Calculated properties

Q: What does HSE06 on r²SCAN+rVV10 geometries give for AbBcBbA BcCaCcB-stacked bilayer MoSi2N4 with parallel layer orientation (-2% equibiaxial strain, bottom-up stacking notation, uppercase anions) (remark: not checked against measurements)?
A: The calculated band gap Eg is 2.83 eV.

Q: What does ωB97M-V//r²SCAN+rVV10 give for ClF3/In0.5Ga0.5As(110), clean surface (coverage 0.69 per nm², reacted: split into Cl (on As and In), F (on Ga), F (on In) and F (on Ga and In), 3 Cl-F bonds opened) (remark: the same calculation in r2SCAN+rVV10 missed its lab check; the alloy is an ordered stand-in; other products may be lower)?
A: The reactive adsorption energy from the gas (negative if exothermic) is -9.46 eV.